Simulation summary

We ran r²SCAN on Ag16FeAl7B8O32 in P1 (remark: the magnetic order is undecided) and found that its magnetization M is 0.08 μB per atom.